First-principles data

hexagonal PtSb(10-10)/cubic La<sub>2</sub>O<sub>3</sub>(110) Schottky contact
functional: r²SCAN+rVV10 with HSE06 band edges
remark: this method failed a lab check: a barrier's change between two metals on one substrate
Schottky barrier Φ<sub>n</sub>: 1.84 eV
Schottky barrier Φ<sub>p</sub>: 3.07 eV

rock-salt NdS(100) deposited on tetragonal Ba<sub>2</sub>HfS<sub>4</sub>(001)
functional: r²SCAN+rVV10
remark: this method failed a lab check: work of separation
work of separation W<sub>sep</sub>: 0.668 J m⁻²

orthorhombic Sc<sub>2</sub>Te<sub>3</sub>(001) deposited on cubic Ge(110)
functional: r²SCAN+rVV10
work of separation W<sub>sep</sub>: 1.17 J m⁻²
shortest interfacial contact distance: 2.66 Å
interfacial dipole: -0.220 eV

orthorhombic RuB<sub>2</sub>(100)/orthorhombic BaSi<sub>2</sub>O<sub>5</sub>(100) Schottky contact
functional: r²SCAN+rVV10 with HSE06 band edges
remark: this method failed a lab check: a barrier's change between two metals on one substrate
Schottky barrier Φ<sub>n</sub>: 3.73 eV
Schottky barrier Φ<sub>p</sub>: 2.96 eV